crystal; case; method; remark; result
near-surface diffusion of atomic B into the Cu(110) slab; 1.8 × 10¹⁴ B atoms/cm², migration from the most favorable site no deeper than 2.15 Å to the most favorable one 2.15–4.3 Å deep; BEEF-vdW on rescaled rev-vdW-DF2 geometries; "not checked against measurements; a host atom moved far off its site"; overall barrier height excluding zero-point energy 0.83 eV
outward hopping of F at the Si termination of ZrSi2(021); cell axes with c < a < b, adsorbed F at 4.9 nm⁻² (3/cell), least-bound atom only, rest left on the surface, outward from its best site 2.58–5.16 Å into the slab to its best site in the top 2.58 Å; BEEF-vdW on rescaled rev-vdW-DF2 geometries; "not checked against measurements; the saddle leads to a state with another adatom moved"; overall barrier height excluding zero-point energy 0.45 eV
dimerized Si(100)-(2×1), θ(H) = 1 ML, one H on every dimer atom; "reaction Si-H* + Mn(iPr-amd)2 → Si-Mn(iPr-amd)* + HiPr-amd (ligand exchange on a hydrogen-ended surface; iPr-amd = N,N'-diisopropylacetamidinato), 1.18 nm² surface cell"; rev-vdW-DF2//r2SCAN+rVV10; not checked against measurements; overall barrier height, largest energy difference between any state and a later, higher one, counting desorption 1.48 eV
F diffusion toward the bulk at the Si-terminated NiSi2(111) surface; adsorbed fluorine at 9.8 atoms per nm² (5 per cell), only the most loosely bound atom leaving the adlayer, from its most favorable surface site to its most favorable site at most 2.58 Å below the surface; RPBE on rescaled rev-vdW-DF2 geometries; "not checked against measurements; metastable, as a structure with another adatom moved lies lower; a lower minimum on the outer side makes the barrier from there higher; the saddle leads to a state with another adatom moved"; overall barrier height excluding zero-point energy 2.29 eV
hydroxylated bixbyite In2O3(111) with 3.4 OH per nm² in bridging sites; etch step *In + *OH + HF(g) + H2O(g) → *In-F + H2O(g) + H2O(g) (HF turning OH into H2O, with H2O as the proton's relay), 1.78 nm² surface cell; rev-vdW-DF2//r2SCAN+rVV10; "not checked against measurements; a higher saddle may lie on the way; includes a rearrangement after desorption; no saddle was found; the barrier from the intact adsorbed state is unknown"; overall activation barrier including desorption (largest uphill energy difference from any state to a later one) 1.65 eV
(11-20) face of alpha-AlF3; ligand transfer F* + Hacac → acac* + HF, which hands acac to a top Al atom (originally bonded to 5 F), 1.39 nm² surface cell; r2SCAN+rVV10; "this method missed its lab check on barriers; a lower path may exist; the product has a lower form; the saddle may be that of another motion"; maximum energy climb along the path through desorption, from any state to a later one 1.64 eV
Ru(10-10) with 1.1 Cl per nm² on its terrace; etch step *RuO3 + *Cl → RuO3Cl(g) (the Ru is an adatom, and takes Cl from the terrace), 0.92 nm² cell; rev-vdW-DF2//r2SCAN+rVV10; "not checked against measurements; its electronic state is in doubt; r2SCAN+rVV10's magnetism here may be an artefact; the open-shell product is less sure; the saddle may be that of another motion"; maximum energy climb along the path through desorption, from any state to a later one 7.82 eV
hydroxylated monoclinic HfO2(001), with 7.6 bridging OH per nm²; "reaction O-Hf(C5H5)(NMe2)2* + H2O → O-Hf(C5H5)(NMe2)(OH)* + HNMe2 (co-reactant's ligand exchange; following O-H* + HfCp(NMe2)3 → O-Hf(C5H5)(NMe2)2* + HNMe2; the grafted Hf is bonded to two O and one OH of the surface), 1.06 nm² cell"; ωB97M-V//r2SCAN+rVV10; "r2SCAN+rVV10 missed its lab check on barriers; a higher saddle may lie on the way; the barrier may be largely the molecule's release from another site; the path ends above the lowest product, and the step's own rise may be far lower"; overall barrier height, largest energy difference between any state and a later, higher one, counting desorption 0.91 eV